Computed values

a (110)-oriented MnTaTi surface [I4mm] (10.7 Å slab) was studied in r2SCAN+rVV10, where its N(E) within ~0.2 eV of E$_{F}$ equals 0.745 states/eV per atom.

MnCrTi$_{2}$O$_{8}$ [Cm] was studied in GGA-PBEsol, where its N(E) within ~0.4 eV of E$_{F}$ equals 0.279 states/eV per atom, its spin polarization near E$_{F}$ equals 92.48 %, its isotropic shear modulus μ (Hill approximation) equals 66.44 GPa, its modulus of elasticity (Hill average) equals 178.8 GPa, its highest Gamma-point phonon wavenumber of the calculated cell equals 812.0 cm⁻¹ and its maximum local spin moment equals 2.393 μ_B.

A sheet of Bi$_{2}$PbPo$_{4}$ [R$\bar{3}$m] (number of layers: 1) was studied in PET-MAD-S 1.6 (machine-learned potential) (remark: doubtful: it includes the strain energy of another functional's geometry), where its formation energy from the elements equals -0.1 eV atom⁻¹.

Within DFT-LDA, a Pd$_{\mathrm{Al}}$ center (site 1 of 2) in D022 Al$_{3}$V (substituted fraction x = 1/27) is found to have a N(E) within ~0.4 eV of E$_{F}$ of 0.466 states/eV per atom.

A sheet of Pt$_{3}$SnS$_{8}$ [P2/m] (3-layer stack) was studied in HSE12s, where its electron affinity χ equals 4.6 eV.

Within r²SCAN, a P$_{\mathrm{O}}$ center (3-fold site) in Zr$_{3}$GeO$_{8}$ [Fmm2] (substituted fraction x = 1/16) is found to have a substitution energy of 8.2 eV.

Within r²SCAN, the (110) surface of Pb3S2Br2 [C2/m] (8.0 Å film) is found to have a calculated E$_{g}$ (direct) of 2.550 eV.

a (10$\bar{1}$0)-oriented Cd$_{3}$S$_{2}$Te surface [P6$_{3}$mc] (7.4 Å slab) was studied in HSE, where its calculated E$_{g}$ (direct) equals 1.712 eV.

A (010) film of Nb2C (about 8 Å thick) was studied in r²SCAN, where its work function equals 3.3 eV.

Cu$_{2}$Pt$_{3}$W [P4/mmm] was studied in r²SCAN, where its N(E) within ~0.4 eV of E$_{F}$ equals 0.576 states/eV per atom.

The (10-10) surface of La2Pd6Zn [P-3m1] (9.9 Å film) was studied in HSE, where its N(E) within ~0.2 eV of E$_{F}$ equals 0.267 states/eV per atom.

W substituting for V (site 1 of 2) in CaV3Sb4 [Fmmm] (1 in 12) was studied in HSE03, where its N(E) within ~0.4 eV of E$_{F}$ equals 0.614 states/eV per atom.

A Pt$_{\mathrm{Si}}$ (q = 0) center in PtSiSb [Pbca] (supercell size: 24 atoms) was studied in LMBJ, where its calculated electronic gap between occupied and empty levels equals 0.000 eV.

Within r²SCAN, a Pd$_{\mathrm{Ag}}$ center (next to 9 Ag and 3 Au) in Ag$_{5}$Au [P$\bar{6}$2m] (substituted fraction x = 1/30) (remark: doubtful) is found to have a substitution energy of -0.3 eV.

a (100)-oriented AlFe$_{2}$ surface [I4/mmm] (5.7 Å slab) was studied in GGA-PBEsol, where its magnetic moment equals 1.5 μB/atom.

B2 AlRu [Pm$\bar{3}$m] was studied in HISS, where its N(E) within ~0.4 eV of E$_{F}$ equals 0.561 states/eV per atom.

The (101) surface of La4YGa5 [P4/mmm] (14.4 Å film) was studied in HSE, where its work function equals 3.3 eV.

Within GGA-PBEsol, a (1 0 0)-oriented KH2NiPO5 surface [Pmn21, orthorhombic] (5.5 Å film) is found to have an electron affinity χ of 4.0 eV.

Within r²SCAN, a Sn$_{\mathrm{As}}$ center in ScAsO$_{3}$ [R3m] (substituted fraction x = 1/7) is found to have a unit cell dimension a of 5.772 Å, a length of lattice vector c of 7.619 Å, an average bond length at the dopant site (3 nearest neighbors) of 2.044 Å and a ΔV/V (per-atom volumes) of 0.247 %.

Within r²SCAN, La3ScLu4S12 [Pm] is found to have a cell volume per atom of 24 Å³/atom.

Sn2LaBi3Pb2O12 [R3] was studied in MACE-MPA-0+D3(BJ) (machine-learned potential), where its cell volume per atom equals 16 Å³/atom.

Within HSE, the (11-20) surface of GeHfO3 [R3m] (11.5 Å film) is found to have a mean NN distance of 1.895 Å, a z$_{max}$ − z$_{min}$ of the slab's atomic positions of 13.03 Å and a shortest nearest-neighbor distance of 1.790 Å.

W$_{3}$MoCu$_{4}$O$_{14}$ [P1] was studied in GGA-PBEsol, where its longitudinal wave velocity of the polycrystalline aggregate equals 3.925 km/s, its transverse elastic wave velocity in the polycrystal equals 1.873 km/s and its Debye temperature from elastic wave velocities equals 273.5 K.

The (010) surface of InAl4P2As3 [Cm] (6.0 Å film) was studied in DFT-LDA (remark: doubtful: it includes the strain energy of another functional's geometry), where its specific surface energy equals 1.0 J m-2.

Within HISS, Al$_{3}$GaN$_{2}$P$_{2}$ [P3m1] is found to have a calculated max. energy gap near E$_{F}$ of 0.464 eV and a calculated electronic gap between occupied and empty levels of 0.464 eV.

A Li$_{\mathrm{Cu}}$ center in Cu$_{4}$IrTa [F$\bar{4}$3m] (substituted fraction x = 1/16) was studied in r²SCAN, where its substitution energy equals -0.1 eV.

Within r²SCAN, a V$_{\mathrm{Sn}}$ (q = 0) center (4-fold site) in Sn$_{7}$Co$_{3}$ [Im$\bar{3}$m] (supercell size: 40 atoms) is found to have a N(E) within ~0.4 eV of E$_{F}$ of 0.424 states/eV per atom.

A Zn$_{\mathrm{Si}}$ center in CsCl-type CoSi [Pm$\bar{3}$m] (substituted fraction x = 1/16) was studied in r²SCAN, where its N(E) within ~0.4 eV of E$_{F}$ equals 0.260 states/eV per atom, its spin polarization near E$_{F}$ equals -21.16 %, its net spin magnetization integrated over the cell equals 14.11 μ_B and its maximum local spin moment equals 0.953 μ_B.

a (11$\bar{2}$0)-oriented SnCsSbBr$_{6}$ surface [P312] (7.4 Å slab) was studied in GGA-PBEsol, where its specific surface energy equals 0.1 J m-2.

Within r²SCAN, the (10-10) surface of BaTiV2O8 [P-3m1] (4.8 Å film) is found to have an IP of 4.2 eV.

a (100)-oriented Na$_{3}$BrI$_{2}$ surface [Immm] (11.0 Å slab) was studied in HSEsol, where its IP equals 6.3 eV.

AlGaBaSe$_{4}$ [P4/nbm] was studied in r²SCAN, where its isotropic shear modulus μ (Hill approximation) equals 17.26 GPa, its modulus of elasticity (Hill average) equals 43.39 GPa, its elastic stiffness constant C$_{11}$ equals 47.79 GPa, its elastic stiffness constant C$_{12}$ equals 16.92 GPa, its elastic stiffness constant C$_{13}$ equals 15.76 GPa and its elastic stiffness constant C$_{33}$ equals 81.65 GPa.